DFT results

Q: What does SevenNet-l3i5 (machine-learned potential) give for a neutral Ge antisite on the Sc site (GeSc) (next to 1 As, 2 Ge and 3 Te) in Sc₄GeAsTe₂ in P2/m, no. 10 (32-site supercell, all Δμ = 0 relative to the elemental phases)?
A: The defect formation energy is 2.2 eV.

Task: estimate the SevenNet-0 (machine-learned potential) result for a neutral Ga antisite on the Sb site (GaSb) (site 5 of 6) in InGa₄AlSb₆ in Pm, no. 6 (24-site supercell, all Δμ = 0 relative to the elemental phases).
Answer: defect formation energy 0.7 eV